Q: What does LDA (VWN) give for AlBN2 in P-6m2, No. 187 (remark: doubtful)?
A: The hole effective mass (harmonic mean over directions) is 1.890 mₑ.

Task: estimate the PBE result for BiAu2AsO8 in C2, No. 5 (uniaxial strain ∥ [100]: +2%) (remark: doubtful).
Answer: hole effective mass (harmonic mean over directions) 4.149 mₑ

Q: What does PBE give for GaSc4B2N7 in Cm, No. 8 (at the lattice parameters of Sc4InB2N7) (remark: doubtful)?
A: The hole effective mass (harmonic mean over directions) is 0.725 mₑ.

Q: What does rev-vdW-DF2 give for Ca3SO6 in P21/m, No. 11?
A: The hole effective mass (harmonic mean over directions) is 1.264 mₑ.

Q: What does PBEsol give for ordered CeCd0.5Hg0.5O3 in R32, No. 155 (biaxially strained by +3.6% in the (11-20) plane, cell otherwise fixed) (remark: doubtful)?
A: The hole effective mass (harmonic mean over directions) is 3.180 mₑ.

Task: estimate the r2SCAN result for Sn2ZrTiO6 in Pmm2 (+3% uniaxial strain along [010], other dimensions held) (remark: doubtful).
Answer: hole effective mass (harmonic mean over directions) 0.550 mₑ

Q: What does LDA give for ordered AlP0.75As0.25 in Amm2, No. 38 ((001) plane strained biaxially by +1%)?
A: The hole effective mass (harmonic mean over directions) is 0.288 mₑ.

Task: estimate the PBEsol result for BaPbZr2O6 in Pmm2 (+3% biaxial strain in the (100) plane, other dimensions held) (remark: doubtful).
Answer: hole effective mass (harmonic mean over directions) 1.626 mₑ

Task: estimate the PBEsol result for MgZn7O8 in P3m1.
Answer: hole effective mass (harmonic mean over directions) 0.568 mₑ

Task: estimate the GLLB-SC result for Zn3S2Se in P3m1.
Answer: hole effective mass (harmonic mean over directions) 0.375 mₑ

Q: What does PW91 give for Mg3Zn5O8 in Pm (+2% uniaxial strain along [001], other dimensions held)?
A: The hole effective mass (harmonic mean over directions) is 0.726 mₑ.

Q: What does PBE give for WSnO5 in Pmc21, No. 26 (biaxially strained by +1.6% in the (100) plane, cell otherwise fixed) (remark: doubtful)?
A: The hole effective mass (harmonic mean over directions) is 3.972 mₑ.

Q: What does PBE give for PbAs2S4 in Pnma, No. 62 (pressurized to 2 GPa)?
A: The hole effective mass (harmonic mean over directions) is 0.723 mₑ.

Q: What does PBE give for Sn4S7Se in R3m (+1.5% uniaxial strain along [1-100]) (remark: doubtful)?
A: The hole effective mass (harmonic mean over directions) is 0.952 mₑ.

Task: estimate the rev-vdW-DF2 result for anti-K2NiF4-type Ca4P2O ((110) plane strained biaxially by +1.5%).
Answer: hole effective mass (harmonic mean over directions) 0.405 mₑ, E_strained − E_unstrained 4.014 meV per atom and average in-plane normal stress (+ tensile, − compressive) 1.931 GPa

Task: estimate the PBEsol result for a 2D slab of ordered SnS1.5Se0.5.
Answer: hole effective mass (harmonic mean over directions) 0.443 mₑ

Task: estimate the LDA result for Cu2Se (cuprous selenide) in Pn-3m, No. 224 (remark: doubtful).
Answer: hole effective mass (harmonic mean over directions) 0.626 mₑ
In experiments on Cu2Se (α, Fm-3m), the hole mass is 0.5 m_e.

Q: What does PBE give for Cu6Cs4Te5 in P31m, No. 157 ((11-20) plane strained biaxially by +0.8%)?
A: The hole effective mass (harmonic mean over directions) is 1.856 mₑ, the E_strained − E_unstrained is -0.031 meV per atom and the average in-plane normal stress (+ tensile, − compressive) is 0.003 GPa.

Task: estimate the PBEsol result for TaCu3As2I2 in Cmm2, No. 35.
Answer: hole effective mass (harmonic mean over directions) 0.413 mₑ

Task: estimate the LDA result for cubic barium titanium oxide (uniaxial strain ∥ [110]: -3.6%).
Answer: hole effective mass (harmonic mean over directions) 0.554 mₑ, E_strained − E_unstrained 16.81 meV per atom and uniaxial stress σ (positive in tension) -12.21 GPa

Q: What does RPBE give for ordered In0.75Al0.25N in Cm, No. 8 ((001) plane strained biaxially by +1.5%)?
A: The hole effective mass (harmonic mean over directions) is 0.166 mₑ, the E_strained − E_unstrained is 4.113 meV per atom and the average in-plane normal stress (+ tensile, − compressive) is 2.929 GPa.

Q: What does LDA give for SnCSi2O8 in C2, No. 5 (pressurized to 2 GPa)?
A: The hole effective mass (harmonic mean over directions) is 2.899 mₑ.

Task: estimate the LDA result for Janus SnSSe.
Answer: hole effective mass (harmonic mean over directions) 0.611 mₑ

Task: estimate the LDA result for Na3OCl in Pm-3m (-1% biaxial strain in the (111) plane).
Answer: hole effective mass (harmonic mean over directions) 1.627 mₑ, E_strained − E_unstrained 0.799 meV per atom and average in-plane normal stress (+ tensile, − compressive) -0.763 GPa

Q: What does BLYP give for wurtzite aluminum nitride in P63mc, No. 186?
A: The hole effective mass (harmonic mean over directions) is 0.715 mₑ.

Q: What does PBEsol give for Li2Ba2Mg2O5 in P-3m1?
A: The hole effective mass (harmonic mean over directions) is 1.085 mₑ.

Q: What does PBEsol give for TaAlSn2O6 in P4/mmm, No. 123?
A: The hole effective mass (harmonic mean over directions) is 0.336 mₑ.

Q: What does PBE+D3(BJ) give for InS (indium monosulfide) in C2/m, No. 12?
A: The hole effective mass (harmonic mean over directions) is 0.317 mₑ.

Task: estimate the r2SCAN result for a sheet of Sb2S3 (remark: doubtful: the k-points may have missed a band edge, or a crossing of bands).
Answer: hole effective mass (harmonic mean over directions) 1.662 mₑ

Q: What does PBEsol give for a 2D slab of GeSe (germanium monoselenide) (uniaxially strained in-plane by +1.6%, normal to a shortest lattice vector) (remark: doubtful)?
A: The hole effective mass (harmonic mean over directions) is 1.678 mₑ.

Task: estimate the LDA result for InAl5N6 in P4/mmm, No. 123.
Answer: hole effective mass (harmonic mean over directions) 0.439 mₑ

Q: What does PBEsol give for ordered Ga1.5Al0.5O3 in R3, No. 146 (uniaxial strain ∥ [11-20]: +2.4%) (remark: doubtful)?
A: The hole effective mass (harmonic mean over directions) is 1.440 mₑ.